First-principles data

LaReO4(SO4) [I-4m2, No. 119]
functional: DFT-r2SCAN
ΔEf: -2.22 eV atom⁻¹

BaSr(CO3)2 [P21/m, No. 11]
functional: DFT-r2SCAN
ΔEf: -2.43 eV atom⁻¹

SnTa2WS6 [P6322, No. 182]
functional: r²SCAN+rVV10
ΔEf: -1.03 eV atom⁻¹

NaVO3 [R3c]
functional: DFT-r2SCAN
ΔEf: -2.44 eV atom⁻¹
measured: NaVO3 (monoclinic, C2/c): formation enthalpy -1145 kJ/mol (298 K)

benitoite-type KZnP3O9
functional: r²SCAN0
ΔEf: -2.38 eV atom⁻¹

YOI (yttrium oxide iodide) [P4/nmm, No. 129]
functional: HSE06+D3
ΔEf: -2.99 eV atom⁻¹

CsK2Cu2Cl7 [Cmcm]
functional: r²SCAN+rVV10
ΔEf: -1.58 eV atom⁻¹

Co3O(SeO4)(OH)4 [P1]
functional: r²SCAN+U
ΔEf: -1.04 eV atom⁻¹

Li7Ir6In3 [R-3m, No. 166]
functional: DFT-r2SCAN
ΔEf: -0.16 eV atom⁻¹

TlLuF4 [Cmcm, No. 63]
functional: DFT-HSE06
ΔEf: -3.42 eV atom⁻¹

Ba2LaTaO6 [P21/c, No. 14]
functional: DFT-HSE06
ΔEf: -3.19 eV atom⁻¹

perovskite-type ScRh3B
functional: DFT-r2SCAN
ΔEf: -0.80 eV atom⁻¹

Bi2Te3-type In2Te3 [R-3m]
functional: r²SCAN+rVV10
ΔEf: -0.37 eV atom⁻¹
measured: In2Te3 (F-43m): formation enthalpy -0.398 eV/atom

MnSn [P4/mmm]
functional: DFT-r2SCAN
ΔEf: 0.08 eV atom⁻¹

Ca2Bi [I4/mmm, No. 139]
functional: DFT-r2SCAN
ΔEf: -0.93 eV atom⁻¹

Sc3Pt5 [Cmmm, No. 65]
functional: DFT-PBE
ΔEf: -1.13 eV atom⁻¹